DFT results

r2SCAN meta-GGA predicts that Cu2ScMg(10-10) (P63/mmc) (7.6 Å thin film) has a surface energy of 1.7 J/m2.
r2SCAN meta-GGA predicts that Li substituting for Cu in SrCuGe (P4/nmm) (1 in 8) has a density of states within about 0.4 eV of the Fermi level of 0.489 states/eV per atom.
PET-OMat-S+D3(BJ) (machine-learned potential) predicts that Al2FeLiO6 (C2/m) (remark: not the ground state) has a volume of 10 Å³/atom.
SevenNet-0 (machine-learned potential) gives a Zn_In center (next to 1 As and 3 Sb) in Al4In2AsSb5 (P1) (1 of 4 replaced) a substitution energy of -0.1 eV.